First-principles data

Crystal & Symmetry & System & Method & Lattice mismatch strain with the GaN(0001) substrate at the best simple match [%] & in-plane strain for the best match to the GaN(0001) substrate without symmetry breaking [%] & Misfit strain for the best simple symmetry-preserving match to GaN(0001) [%] & MCIA on GaN(0001) (mismatch ≤ 2%) [Å²] \\
\hline
CaSc2O4 & Fd-3m & substrate: GaN(0001) & r2SCAN meta-GGA & 0.7 & 0.7 & 0.7 & 35 \\